ordered PtHg0.5Cd0.5 in P4/mmm, No. 123
functional: DFT (r2SCAN)
magnetic moment per atom: 0.0 μ_B/atom

Ta2HfGe2 in P4/mbm, No. 127, element: Ge
functional: a learned potential, harmonic, on a structure that the potential relaxed and DFT didn't
minimum optical mode frequency at Γ from a machine-learning force field (MLFF, imaginary modes negative): 88 cm⁻¹
highest zone-centre mode wavenumber from an ML force field neglecting LO/TO splitting: 275 cm⁻¹
MLIP-predicted frequency of the softest cell-doubling mode (negative for an unstable mode): 62 cm⁻¹
largest imaginary phonon frequency from a machine-learning potential (given as negative, 0 if none): 0 cm⁻¹
maximum phonon frequency (machine-learning potential): 278 cm⁻¹
MLIP-predicted mean phonon wavenumber: 166 cm⁻¹

ZnGeS2 in Pnma, No. 62
functional: r²SCAN, of the electrons alone, at long wavelengths
refractive index: 2.615
refractive index anisotropy (Δn): 0.131

Li2GeI4 in P-3m1, No. 164
functional: DFT (r2SCAN)
volume: 35 Å³ per atom

ZnIBr in I212121, No. 24
functional: DFT (r2SCAN)
optical dielectric constant calculated with r2SCAN: 3.82

ordered Ba0.75Sr0.25B2S4 in P422, No. 89
functional: DFT (r2SCAN)
ΔHf: -1.1 eV atom⁻¹

Sc2NSe in P63/mmc
functional: DFT (PBEsol)
square-wire resistivity ρ (w = 8 nm, T = 300 K): 28.2 uOhm cm

ScAgP2S6 in P-31c, No. 163
functional: r²SCAN+D4
calculated band gap Eg: 2.2 eV

shandite In2Co3S2
functional: DFT (r2SCAN)
maximum local magnetic moment: 0.96 μB
μ0M: 0.00 T
magnitude of the spin polarization at the Fermi level: 0.0 %
E(lowest non-FM order) − E(FM): -8 meV per magnetic atom

TlPbTe2Cl2 in P4mm
functional: r²SCAN+rVV10, for its lowest face
specific surface energy: 0.24 J m⁻²
work function Φ: 4.26 eV

LuNi2B in P6222
functional: DFT (r2SCAN)
magnetic moment per atom: 0.0 μ_B/atom

Heusler Rh2LiSi
functional: DFT (r2SCAN)
spin polarization P of the electric current (P < 0 for minority spin): 0.0 %
minimum plasma frequency over all directions: 6.74 eV
max. eigenvalue of the ωp tensor: 6.74 eV
electron mean free path–resistivity product λρ_0: 10.4 10⁻¹⁶ Ω m²
best-axis ρλ product: 10.4 10⁻¹⁶ Ω m²
resistivity scaling figure of merit ρ0 × λ (worst axis): 10.4 10⁻¹⁶ Ω m²

SrGa2AsH2 in Cm
functional: DFT (r2SCAN)
ΔHf: -0.5 eV atom⁻¹

Li2CaSnS4 in I-42m
functional: DFT (r2SCAN)
maximum thickness-extensional electromechanical coupling k_t²: 9.6 %
largest d33 over all crystal orientations: 35.3 pC/N
highest longitudinal piezoelectric stress constant: 0.85 C/m²
maximum e31,f: 1.60 C/m²
piezoelectric voltage coefficient g33 along the direction of its maximum: 220.9 mV m/N
largest ratio of the squared effective piezoelectric coefficient e31,f to the absolute permittivity: 18.8 GPa

Ga6S7 in P3m1
functional: DD-RSH-CAM with spin-orbit coupling
calculated Eg^dir − Eg (DD-RSH-CAM): 0.17 eV

Cs2SrI4 in I4/mmm
functional: r²SCAN, of the electrons alone
refractive index anisotropy (Δn): 0.010
refractive index: 1.864

B1 yttrium monocarbide
functional: DFT (r2SCAN)
volume: 16 Å³ per atom

antimony sulfide bromide in Pmmn, No. 59
functional: r²SCAN+D4
crystallographic density Dx: 4.47 g/cm³
energy relative to competing phases: 103 meV atom⁻¹
measured: SbSBr (Pnma): density 4.94 g/cm³ (298 K, X-ray)

zirconium monoboride in Cmcm, No. 63
functional: DFT (r2SCAN)
crystallographic density Dx: 6.25 g/cm³
energy relative to competing phases: 67 meV atom⁻¹
atomisation energy per atom: 6.65 eV atom⁻¹
Fermi-level density of states: 0.57 per eV per atom
measured: ZrB (Fm-3m): density 6.48 g/cm³ (X-ray density)

Hg2GeSe4 in Pc, No. 7
functional: r²SCAN+rVV10, averaged at 300 K
avg. mh*: 0.57 mₑ

GaInO3 II
functional: DFT (r2SCAN)
magnetic moment per atom: 0.0 μ_B/atom

AlSbO3 in R-3
functional: r²SCAN+rVV10 with independent particles and G0W0's gap, at 230 nm
birefringence Δn at 230 nm for a photon energy below the direct gap: 0.226
real part of the refractive index at 230 nm (provided the direct gap exceeds the photon energy): 2.23

Al5Pt3Si in P4/nmm, No. 129
functional: DFT (r2SCAN)
crystallographic density Dx: 8.18 g/cm³
energy relative to competing phases: 30 meV atom⁻¹
atomisation energy per atom: 5.30 eV atom⁻¹
Fermi-level density of states: 0.37 per eV per atom

ThCl2 in R-3m
functional: r²SCAN, from the optical spectrum
Drude plasma energy ħω_p: 3.34 eV